Calculated properties

crystal; symmetry; system; theory; remark; work function φ [eV]; measured
YPtSb; F-43m, no. 216; (110) face, 11.5 Å film; r2SCAN; -; 3.6; -
MoNiSi; -; (110) slab, about 10 Å thick (on the ordered crystal's own axes), with Cr for the outermost Mo; PBE; -; 4.5; -
Hf3ZrN4; R-3m, no. 166; (11-20) face, 4.8 Å film; LDA; -; 3.4; -
LuN; Fm-3m, no. 225; (001) face, 9.4 Å film; PBEsol; -; 3.1; -
NbNBr; P3m1, no. 156; freestanding sheet, 2 layers; LDA; doubtful; 4.9; -
orthorhombic PtSi; -; (010) face, 3.6 Å film; PBE; -; 5.0; PtSi (Pnma): work function = 5.4 eV (approximate mid-value of reported values)
α-Ga; -; (010) face, 7.6 Å film; LDA; -; 4.4; Ga (Cmce): work function = 4.16 eV (mean of literature values, surface cleanliness less certain)
Sn3SiS8; -; substitutional Sb impurity at the Sn site (Sb_Sn) (site 2 of 2) in a sheet, 1 in 6; PBE; -; 5.7; -
Ta2VC3; Immm, no. 71; (010) face, 8.7 Å film; r2SCAN; -; 3.7; -
CoSi2; -; (111) slab, about 12 Å thick, with Cu for the outermost Si; PBEsol; -; 4.6; -
β-MoGe2; I4/mmm, no. 139; (101) face, 15.5 Å film; PBE; -; 4.8; -
V2CP MAX phase; P63/mmc; (11-20) surface, 4.6 Å film; WC; -; 4.2; -
BaSrCuO3; Pmmn; (100) surface, 3.7 Å film; vdW-DF2; -; 1.0; -
Ca2CuO3; Immm; (001) surface, 18.1 Å film; optB88-vdW; -; 2.9; -
ZrGa2-type TiAl2; -; (010) face, 18.1 Å film; PBEsol; -; 4.3; -
NiPb3P4; I-42m; (100) surface, 5.9 Å film; r2SCAN; -; 4.3; -